Calculated properties

Task: estimate the PBEsol result for randomly distributed Co_Si substitutional defects in CoSi₂ (Fm3̄m) (5.8 per 100 lattice sites, i.e. 9% of the Si sublattice, ferromagnetic initialization).
Answer: mean size of an atom's magnetic moment 0.06 μB and largest size of an atom's magnetic moment 1.24 μB

Task: estimate the LDA on PBEsol geometries result for oxygen atoms inserted at random interstitial positions in Si₂V (P6₂22) (defect-to-lattice-site ratio 12.2:100, initial spin moments aligned parallel) (remark: the interstitials may not be on their most stable site).
Answer: mean size of an atom's magnetic moment 0.00 μB and largest size of an atom's magnetic moment 0.11 μB

Q: What does r2SCAN on PBEsol geometries give for randomly located zirconium vacancy defects (V_Zr) in Al₃Zr₄ (P6/mmm) (6.2 per 100 lattice sites, i.e. 11% of the Zr sublattice, ferromagnetic initialization) (remark: some moments ended antiparallel, which may not be the lowest order; many defects may have changed form on relaxing; this functional tends to overestimate metals' moments; relaxed without spin)?
A: The mean size of an atom's magnetic moment is 0.03 μB and the largest size of an atom's magnetic moment is 0.44 μB.

Q: What does PBEsol give for antisite disorder in Al3Ti (I4/mmm) (D022 structure, long-range order parameter 0.50, where 1 is ordered and 0 random, begun with parallel moments) (remark: a cell changed shape, which a film might not allow; relaxed without spin)?
A: The mean size of an atom's magnetic moment is 0.00 μB and the largest size of an atom's magnetic moment is 0.00 μB.

Task: estimate the LDA on PBEsol geometries result for antisite disorder in RuAl (Pm-3m) (long-range order parameter 0.51, where 1 is ordered and 0 random, begun with parallel moments) (remark: relaxed without spin).
Answer: mean size of an atom's magnetic moment 0.00 μB and largest size of an atom's magnetic moment 0.83 μB

Q: What does LDA on PBEsol geometries give for randomly located silicon vacancy defects (V_Si) in Ni₃Si (Pm3̄m) (5.8 per 100 lattice sites, i.e. 23% of the Si sublattice, ferromagnetic initialization)?
A: The mean size of an atom's magnetic moment is 0.08 μB and the largest size of an atom's magnetic moment is 0.44 μB.

Task: estimate the r2SCAN on PBEsol geometries result for antisite mixing between the sublattices of Al₃V (I4/mmm) (D022 structure, Bragg-Williams order parameter 0.75 (1 = perfect order, 0 = random), initialized ferromagnetically) (remark: some moments ended antiparallel, which may not be the lowest order; this functional tends to overestimate metals' moments).
Answer: mean size of an atom's magnetic moment 0.08 μB and largest size of an atom's magnetic moment 1.62 μB